First-principles data

| formula | system | functional | remark | result |
|---|---|---|---|---|
| aqueous Si-O scission with HF2⁻ as the etching species (SiF3-OSiH3 cluster for SiO2) | plus 3 explicit H2O, etchant conc. 1 M, proceeding associatively | ωB97M-V/C-PCM//B3LYP-D4 | this method missed its lab check; the change with temperature is unreliable; rough, as its top isn't a saddle | lg(k/s⁻¹) per bond from Eyring theory at 80 °C and c(etchant) = 1 mol/L 7.4 |
| aqueous cleavage of the Si-O bond of Si(OSi(OH)3)(OH)2-OSi(OH)3 (a cluster model of SiO2) by OH⁻ | plus 3 explicit H2O, etchant conc. 1 M, proceeding associatively | PBE0-D3(BJ)/SMD//B3LYP-D4 | this method missed its lab check; the change with temperature is unreliable | lg(k/s⁻¹) per bond from Eyring theory at 80 °C and c(etchant) = 1 mol/L 3.5 |
| aqueous cleavage of the Si-O bond of Si(OSiH3)2(CH3)-OSiH3 (a cluster model of a low-k organosilicate) by HF with acetic acid | 3 additional explicit water molecules, 1 M preassociated etchant, associative pathway | LC-ωPBE-D3(BJ)/SMD//B3LYP-D4 | this method missed its lab check; the change with temperature is unreliable | common logarithm of the transition-state theory (TST) rate per bond per second with 1 molar pre-associated etchant at 80 °C 0.2 |
| the aqueous cleavage of the Si-O bond of Si(OH)3-OAs(OH)2 (a cluster model of arsenic-doped oxide) by F⁻ | 3 further explicit waters, etchant at 1 mol/L, associative path | PBE0-D3(BJ)/SMD//B3LYP-D4 | this method missed its lab check; the change with temperature is unreliable | lg(k/s⁻¹) per bond from Eyring theory at 80 °C and c(etchant) = 1 mol/L 4.5 |